Calculations on zinc-blende SnC in F-43m with DFT (PBE) yield a volume of 16.4 Å³ per atom. Calculations on a neutral Sb vacancy (site 2 of 2) in Sb4As3Br3 in P-1 (40-atom cell) with PBE+D3(BJ) yield a density of states within about 0.4 eV of the Fermi level of 0.199 states/eV per atom. With DFT (PBEsol), we obtain for monoclinic Ge$_{2}$BiSbTe$_{5}$(010) in #8 (6.1 Å slab) a mean distance to the nearest neighbour of 2.756 Å, a distance between the film's outermost nuclei of 3.643 Å and a shortest distance between two atoms of 2.695 Å. With DFT (PBE), we obtain for hexagonal WSiC$_{2}$(11$\bar{2}$0) in #186 (7.8 Å slab) a work function of 4.64 eV. Calculations on orthorhombic MgSiSb$_{2}$(010) in #33 (4.5 Å slab) with HSE06@PBE yield an electron affinity of 3.98 eV. With DFT (PBE), we obtain for the neutral Li$_{\mathrm{i}}$ defect in rhombohedral TaSiC$_{2}$ in #160 (28-atom simulation cell, with respect to the elemental phases) a formation energy of 0.13 eV. With HSE06@PBE, we obtain for monoclinic zinc metastannate(100) in #12 (12.6 Å slab) an ionization potential of 7.61 eV. Calculations on the neutral V$_{\mathrm{Ta}}$ defect in rhombohedral TaTiCN in #160 (28-atom simulation cell) with DFT (r2SCAN) yield a density of states within about 0.4 eV of the Fermi level of 0.261 states/eV per atom.